isolated slab with 6 metal-atom layers built from bulk P21/c ZrO2 in the (001) orientation, 2×1 cell with bare faces: 1 Y substituted for Zr, 1 H_i, 54 Å² cell, dopant layer = 2nd cation layer from the surface
functional: r2SCAN on r2SCAN+rVV10 geometries
remark: not checked against measurements
Y solution energy with bixbyite Y2O3 and H2O as sources and monoclinic ZrO2 as sink: -0.666 eV per Y
doping-induced shift of the dopant-side vacuum level relative to the far-side vacuum level: -0.30 eV